First-principles data

formula  space group  method  result
TaRuSi  Ima2, No. 46  r2SCAN  tantalum 5d occupation number per atom 4.0; centroid of the occupied Ta 5d PDOS (E_F = 0) -3.37 eV; ruthenium 4d occupation number per atom 7.4; centroid of the occupied Ru 4d PDOS (E_F = 0) -3.39 eV; silicon 3p occupation number per atom 2.9; centroid of the occupied Si 3p PDOS (E_F = 0) -4.58 eV
SrAu6Zn  P4/mmm  r2SCAN  gold 5d occupation number per atom 9.8; centroid of the occupied Au 5d PDOS (E_F = 0) -4.53 eV; zinc 3d occupation number per atom 10; centroid of the occupied Zn 3d PDOS (E_F = 0) -7.76 eV
CaAg4Ga2  R-3m, No. 166  r2SCAN  silver 4d occupation number per atom 9.8; centroid of the occupied Ag 4d PDOS (E_F = 0) -5.08 eV; gallium 4s occupation number per atom 1.5; centroid of the occupied Ga 4s PDOS (E_F = 0) -6.37 eV; gallium 4p occupation number per atom 2.8; centroid of the occupied Ga 4p PDOS (E_F = 0) -2.51 eV
La3CTe2  C2/c  r2SCAN+rVV10  lanthanum 5d occupation number per atom 2.0; lanthanum 4f occupation number per atom 0.2; centroid of the occupied La 4f PDOS (E_F = 0) -2.20 eV; carbon 2p occupation number per atom 3.1; centroid of the occupied C 2p PDOS (E_F = 0) -1.74 eV; tellurium 5s occupation number per atom 1.6